Calculated properties

rhombohedral NaLiTiTeO₆ in R3 by LAK (remark: doubtful: it includes the strain energy of another functional's geometry) → E_mix (ref. Na₂TiTeO₆ and Li₂TiTeO₆, both R3) 7.736 meV/atom